Calculated properties

Crystal  Symmetry  Case  Functional  Remark  Result
a Ge dangling bond (backed by three Ge) near the interface of Al2O3 on Ge(001)  -  0.6 Å into the Ge from interface 2, the lower (001) face of Ge against Al2O3, total charge -1, reaction: Ge-H + H in a bond of the channel → bare Ge + H2  r2SCAN + harmonic transition-state theory  one path at one site in one model; the bonds that change differ from those named; the products have a lower arrangement; only H's modes are counted; no tunnelling; not checked against measurements  factor by which the reverse reaction is faster with hydrogen than with deuterium at 125 °C 3.4; factor by which the reverse reaction is faster with hydrogen than with deuterium at 400 °C 2.5
a-InGaZnO (In:Ga:Zn = 3:2:1)  -  O atom (bonded to 1 In, 1 Ga and 2 Zn; 2.62 Å from the defect) at an O vacancy holding one H (charge -1; as H on metal; the missing O was bonded to 1 In, 1 Ga and 2 Zn; nearest metals Ga at 1.8 Å, Zn at 1.8 Å, In at 2.4 Å, Zn at 2.4 Å and Ga at 2.6 Å)  LAK on r2SCAN geometries  such values missed their lab check; a learned potential made the glass; it may ionize in a larger cell; metals trap two of the electrons, and in HSE06 such forms are almost never as stable as charge +1  ¹⁷O C_Q 1.66 MHz
the reaction (CH3)2NNH2* → CH3N(CH2)NH2* + H* on Ru(0001) precovered with 2.9 PF3 per nm²  -  1.02 nm² cell  optB88-vdW//rev-vdW-DF2  the same calculation in rev-vdW-DF2 missed its lab check on clean surfaces' barriers; any barrier to entering the layer is left out  transition-state energy relative to the gas-phase reactant -1.41 eV
alpha-cristobalite SiO2 (101) surface carrying 4.9 × 10¹⁴ single silanols/cm²  -  gain peak (mostly the antisymmetric deformation of CH3 bonded to Hf) in the infrared difference spectrum (after less before, reacting groups only, field normal to the surface, 20 cm-1 line width) of the step O-H* + Hf(MeCp)2Me(OMe) → O-Hf(MeCp)2Me* + MeOH, 1.6 nm² cell  r2SCAN+rVV10  not checked against measurements; the product may have lower forms  per-cell gain in infrared absorption intensity, given as that of one equally tall line 3.6 km/mol
α-aluminum(III) oxide  -  chlorine–chlorine complex (Cl_O–Cl_O), charge +1, spin 1/2, about C1 symmetry, nucleus: Cl with 3 Al at 2.13 to 2.28 Å, part of the defect, 2.86 Å from the atom with the most spin  r2SCAN on HSE06 geometries  this charge is never the stable one  ³⁵Cl quadrupole coupling constant -17.2 MHz; Voronoi spin population of the atom 0.000 electrons
β-Si3N4  P63/m  O on N's site next to interstitial H, on the N site with 3 Si neighbours at a mean 1.74 Å, net spin 0 μB at charge -2 and 1 μB at charge -3, in a metastable form at charge -2  HISS  it has rearranged away from the named sites; one charge is never the lowest (negative U); the pair isn't bound at some charges; such barriers missed their lab check, and real ones can be far lower  classical electron-capture energy barrier from the crossing of the configuration-coordinate curves, initial charge -2 0.20 eV; electron capture barrier from Marcus theory (initial charge state -2) 0.17 eV
HfO2(-111) (monoclinic, clean surface)  -  one impact of a neutral 5 eV H atom, incident along the normal, on a line that passes 0.80 Å from O 1.2 Å below the top and 1.59 Å from Hf 1.2 Å below the top, slab at 0 K, depths below the host's highest atom, negative above it  r2SCAN molecular dynamics  the total energy wasn't well conserved; one trajectory, not a mean  projectile KE after 235.2 fs 0.33 eV
amorphous In-Ga oxide (In:Ga = 1:2)  -  Ga atom (neighbours O at 1.80, 1.87 and 1.96 Å; nearest metal Ga at 2.86 Å; 4.01 Å from the defect) with the most spin in its sphere at an O vacancy holding one H (charge 0; as H on metal; the missing O was bonded to 2 In and 2 Ga; nearest metals Ga at 1.7 Å, Ga at 2.3 Å, In at 2.4 Å, In at 2.6 Å and Ga at 3.6 Å)  LAK on r2SCAN geometries  not checked against measurements; a learned potential made the glass; it may ionize in a larger cell; the isotropic part lacks core polarization; this form is never the stable one in HSE06  a_iso for ⁶⁹Ga 3217 MHz; smallest-magnitude principal value of the ⁶⁹Ga hyperfine tensor 3149 MHz; ⁶⁹Ga hyperfine principal value (intermediate in magnitude) 3151 MHz; ⁶⁹Ga HFC tensor principal value of greatest magnitude 3352 MHz
indium gallium zinc oxide (InGaZnO4)  P2/m, #10  oxygen divacancy (V_O–V_O), Ga and Zn ordered in rows, charge +1, spin 1/2, on the O site with 3 In and 1 Zn at a mean 2.12 Å and the O site with 3 In and 1 Zn at a mean 2.12 Å, about C2h symmetry, nucleus: Zn with 4 O at 1.93 to 2.17 Å, 3.75 Å from the atom with the most spin, mean of 2 alike  DD-PBE0 on HSE06 geometries  this charge is never the stable one  eQV_zz/h (⁶⁷Zn) 31.6 MHz; Voronoi spin population of the atom 0.074 electrons
layered hexagonal phase of GaN with an indium cation fraction of 8.33%, constrained to stay flat  -  clamped to the wurtzite phase's (0001) plane at -2% biaxial strain, one quasi-random Ga44In4N48 cell  r2SCAN+rVV10  not checked against measurements  a-axis lattice parameter 3.143 Å; lattice parameter c 5.585 Å
cubic Sc2O3  Ia-3  Fe on Sc's site, on the 8a site with 6 O neighbours at a mean 2.12 Å  DFT (r2SCAN)  -  local magnetic moment on the Fe atom in charge state +1, within its PAW sphere 3.45 μB; local magnetic moment on the Fe atom in charge state 0, within its PAW sphere 4.13 μB; local magnetic moment on the Fe atom in charge state -1, within its PAW sphere 3.64 μB; local magnetic moment on the Fe atom in charge state -2, within its PAW sphere 3.30 μB
interstitial Fe near the interface of SiO2 on Si(001) (model 2)  -  1.5 Å into the Si from interface 1, bonded to 4 O at charge +2, bonded to 6 Si at charge -2  TASK  one site in one model; one charge is only metastable; includes a wider rearrangement of the stack; the defect moves or rebonds away from this site  trap energy E_T − E_V for the 0/-1 transition, referenced to the Si valence band 1.39 eV